Computed values

r²SCAN+rVV10 gives NbO2(ClO2) in P21 a frequency of the most intense infrared-active mode of 564 cm-1, a maximum IR mode intensity of 2190 km/mol per formula unit, a volume-normalised total infrared band strength of 118.48 km/mol per Å³, a relative contribution of the strongest band to the total infrared intensity of 22 % and a frequency of the highest optical mode at q = 0 neglecting LO–TO splitting of 929 cm-1.
PBEsol predicts that NaBa<sub>2</sub>TcH<sub>6</sub> in Fm-3m has a frequency of the most intense infrared-active mode of 1383 cm-1, a maximum IR mode intensity of 5558 km/mol per formula unit, a volume-normalised total infrared band strength of 54.23 km/mol per Å³, a relative contribution of the strongest band to the total infrared intensity of 78 % and a frequency of the highest optical mode at q = 0 neglecting LO–TO splitting of 1641 cm-1.
r2SCAN predicts that LiScS<sub>2</sub> in P3m1 has a frequency of the most intense infrared-active mode of 243 cm-1, a maximum IR mode intensity of 1344 km/mol per formula unit, a volume-normalised total infrared band strength of 31.55 km/mol per Å³, a relative contribution of the strongest band to the total infrared intensity of 54 % and a frequency of the highest optical mode at q = 0 neglecting LO–TO splitting of 413 cm-1.
r²SCAN+rVV10 gives strontium uranate in R-3m a frequency of the most intense infrared-active mode of 287 cm-1, a maximum IR mode intensity of 3937 km/mol per formula unit, a volume-normalised total infrared band strength of 74.58 km/mol per Å³ and a frequency of the highest optical mode at q = 0 neglecting LO–TO splitting of 691 cm-1.
r2SCAN predicts that KSrNbO<sub>4</sub> in P4/nmm has a frequency of the most intense infrared-active mode of 64 cm-1, a maximum IR mode intensity of 4131 km/mol per formula unit, a volume-normalised total infrared band strength of 88.68 km/mol per Å³, a relative contribution of the strongest band to the total infrared intensity of 45 % and a frequency of the highest optical mode at q = 0 neglecting LO–TO splitting of 804 cm-1.
r2SCAN gives calcium stannate in Imma (remark: with a line 98% as strong at 642 cm⁻¹) a frequency of the most intense infrared-active mode of 316 cm-1.
r²SCAN+U predicts that Li2NiF6 in P-31m has a frequency of the most intense infrared-active mode of 609 cm-1, a maximum IR mode intensity of 730 km/mol per formula unit, a volume-normalised total infrared band strength of 33.11 km/mol per Å³, a relative contribution of the strongest band to the total infrared intensity of 26 % and a frequency of the highest optical mode at q = 0 neglecting LO–TO splitting of 620 cm-1.
r2SCAN predicts that CsYMgTe<sub>3</sub> in Cmcm has a frequency of the most intense infrared-active mode of 119 cm-1, a maximum IR mode intensity of 355 km/mol per formula unit, a volume-normalised total infrared band strength of 4.95 km/mol per Å³, a relative contribution of the strongest band to the total infrared intensity of 31 % and a frequency of the highest optical mode at q = 0 neglecting LO–TO splitting of 289 cm-1.
PBE predicts that K2CoTlH6 in Fm-3m has a frequency of the most intense infrared-active mode of 1284 cm-1, a maximum IR mode intensity of 40221 km/mol per formula unit, a volume-normalised total infrared band strength of 322.04 km/mol per Å³, a relative contribution of the strongest band to the total infrared intensity of 92 % and a frequency of the highest optical mode at q = 0 neglecting LO–TO splitting of 1682 cm-1.